At the optB88-vdW//rev-vdW-DF2 level, the reaction Ti(CH2)* → Ti* + CH2* on Si-terminated C54-TiSi2(111) (remark: the same calculation in rev-vdW-DF2 missed its lab check; the saddle has no imaginary mode on a rigid slab) shows an activation energy from the adsorbed reactant of 0.78 eV.
At the B2GP-PLYP-D3(BJ)//ωB97X-D3(BJ) level, the gas-phase dissociative electron attachment e⁻ + ReI3 → ReI2⁻ + I (remark: not checked against measurements) shows a 0 K thermochemical threshold energy of -0.03 eV.
According to LAK + Boltzmann transport with a constant mean free path, strontium palladium antimonide (SrPd2Sb2) (P4/nmm, #129) (DFT-r2SCAN optimised crystal structure) (remark: the same calculation in r2SCAN missed its lab check; so anisotropic that a polycrystal's value can lie far from the mean) has an ordinary RH at 295 K (H ∥ a, low-field limit, negative if electron-like) of 2.34 ×10⁻¹⁰ m³/C, a low-field ordinary Hall coefficient RH at 295 K for B ∥ c of -2.10 ×10⁻¹⁰ m³/C and an ordinary Hall effect (OHE) coefficient averaged over orientations at 295 K (weak field, negative for electrons) of 0.863 ×10⁻¹⁰ m³/C.
According to optB88-vdW//r2SCAN+rVV10, the reaction Ru(EtCp)(NC4H4) → Ru(EtCp)* + NC4H4* (Ru(EtCp)(NC4H4) = (ethylcyclopentadienyl)(pyrrolyl)ruthenium) on bare Cu(111) slab (A = 0.88 nm² per cell) (remark: r2SCAN+rVV10 missed its lab check on barriers; a lower, reacted state exists; crowded by its periodic images) has an energy barrier with respect to the adsorbed state of 1.32 eV.